formula; space group; case; theory; mean Fermi velocity [×10⁵ m/s]
La-Rh compound LaRh3; P6_3/mmc; crystal structure from r2SCAN; HSE06 hybrid DFT; 4.89